Computed values

With r2SCAN, we obtain for ordered BaAl₁.₅Ga₀.₅Se₄ in No. 6 a mean distance from Ga to its 4 nearest neighbours of 2.423 Å and a mean distance from Al to its 4 nearest neighbours of 2.402 Å. Calculations on La substituting for Gd in GdNi2 in Fd-3m (1 in 8) with r2SCAN yield a density of states within about 0.4 eV of the Fermi level of 0.583 states/eV per atom, a spin polarisation near the Fermi level of 14.99 %, a net spin moment of the cell of 49.91 μB and a largest spin moment on one atom of 6.886 μB. Calculations on the (110) surface of Ti3Co5Al2 in P4/mmm (6.2 Å film) with r2SCAN+rVV10 (remark: doubtful: it includes the strain energy of another functional's geometry) yield a surface energy of 2.56 J/m2. With HISS, we obtain for NbPtCu4 in F-43m a density of states within about 0.4 eV of the Fermi level of 0.339 states/eV per atom. With BEEF-vdW, we obtain for a Sb_Ge center in Zr₅Ge₃ in No. 193 (1 in 12) (remark: doubtful: it includes the strain energy of another functional's geometry) a substitution energy of 0.43 eV. With PET-OMat-S (machine-learned potential), we obtain for V substituting for Mo in Zr2MoCu in Fm-3m (1 in 8) a substitution energy of 0.52 eV. With HSE06, we obtain for a Ti_Al⁰ center in TiRh₂Al in No. 139 (32-atom cell, from the pure elements) (remark: doubtful: it includes the strain energy of another functional's geometry) a formation energy of 1.51 eV. Calculations on a Ta_Hf center in HfPd₂Ag in No. 123 (1 in 8) with PBEsol (remark: doubtful) yield a substitution energy of 1.52 eV. With PBEsol, we obtain for Ag3ZnIn8 in Pm-3m a formation energy of -0.02 eV/atom. With rVV10, we obtain for a neutral Se vacancy in CrSeBr in P3m1 (27-atom cell) a net spin moment of the cell of 29 μB and a largest spin moment on one atom of 3.338 μB. With HSE06, we obtain for Li substituting for Zn in HfCu4Zn4 in I4/mmm (1 in 12) a density of states within about 0.4 eV of the Fermi level of 0.258 states/eV per atom. Calculations on MgSi₂O₅(001) surface in No. 63 (19.2 Å film) with PBEsol yield an electron affinity of 4.02 eV.